{"formula": "Ru(chd)(CO)3* → Ru(cyclo[CH2CHCHCHCHCH])(CO)3* + H* on Ru(10-15)/NH (5.9 NH per nm²)", "case": "1.69 nm² cell, chd: 1,3-cyclohexadiene", "xc": "optB88-vdW//rev-vdW-DF2", "remark": "the same calculation in rev-vdW-DF2 missed its lab check on clean surfaces' barriers; the layer rearranges into a higher form than its reference, and a lower one may exist; the search may have missed a lower arrangement of the layer; DFT didn't follow the whole path", "energy of the transition state relative to the gas-phase reactant [eV]": -1.38}
{"formula": "reaction AlH3(N(CH3)3)* → AlH3* + N(CH3)3* on Ir(111) precovered with 3.1 acac per nm²", "case": "1.61 nm² cell, acac: acetylacetonate", "xc": "r²SCAN+rVV10//rev-vdW-DF2", "remark": "the same calculation in rev-vdW-DF2 missed its lab check on clean surfaces' barriers; the layer has a lower arrangement that the search missed; the barrier may be far too high, as the path may not begin at the reactant's lowest pose; the layer rearranges into a higher form than its reference, and a lower one may exist; the search may have missed a lower arrangement of the layer; any barrier to entering the layer is left out; only an estimate, as no saddle converged", "energy of the transition state relative to the gas-phase reactant [eV]": -2.36}
{"formula": "surface reaction H2O2* → OOH* + H* on the (110) face of molybdenum with 1.1 preadsorbed C6H5CH3 per nm²", "case": "surface cell area 1.75 nm²", "xc": "rev-vdW-DF2", "remark": "this method missed its lab check on clean surfaces' barriers; only an estimate, as no saddle converged; a reactant or product has no intact minimum", "energy of the transition state relative to the gas-phase reactant [eV]": -0.80}
{"formula": "reaction Rh(cod)(Cp)* → Rh(Cp)* + cod* on Rh(211) precovered with 1.1 (Cp) per nm²", "case": "1.78 nm² cell, cod: 1,5-cyclooctadiene", "xc": "r²SCAN+rVV10//rev-vdW-DF2", "remark": "the same calculation in rev-vdW-DF2 missed its lab check on clean surfaces' barriers; DFT didn't follow the whole path; the slab's lower magnetic state isn't used", "energy of the transition state relative to the gas-phase reactant [eV]": -2.65}